Computed values

1. amorphous InGaZnO4 (cooled at 270 K/ps), O atom (of a hydroxyl; neighbours Ga at 1.92 Å (which has 5 O), Zn at 2.01 Å (4 O), In at 2.50 Å (5 O); H at 0.971 Å; 0.97 Å from the defect) at interstitial H (charge -1; as a hydroxyl; nearest metals Zn at 2.4 Å, Ga at 2.4 Å, Ga at 2.5 Å, In at 2.7 Å and Zn at 2.7 Å): r²SCAN (remark: not checked against measurements; a learned potential made the glass; the structure isn't a minimum in HSE06; it may ionize in a larger cell; metals trap two of the electrons, and in HSE06 such forms are almost never as stable as charge +1; without the cell's charged background, about 0.2 eV higher per unit of positive charge; with the core hole its sign may differ) O 1s binding energy shift in the initial-state approximation, relative to the O mean in the pristine film 0.99 eV, initial-state chemical shift of the O 1s XPS binding energy from the same atom's defect-free value 1.25 eV